Simulation summary

crystal  system  functional  remark  zinc-67 quadrupolar coupling C_Q [MHz]  EFG asymmetry parameter η
reduced-density amorphous InGaZnO4 (ρ = 5.24 g cm⁻³)  Zn atom (bonded to 4 O; 3.65 Å from the defect) at an O vacancy (charge +2; the missing O was bonded to 1 In, 1 Ga and 2 Zn; nearest metals In at 2.3 Å, Zn at 2.4 Å, Zn at 2.5 Å, Ga at 2.8 Å and Zn at 3.4 Å)  DFT-r2SCAN  such values missed their lab check; a learned potential made the glass  -25.3  0.89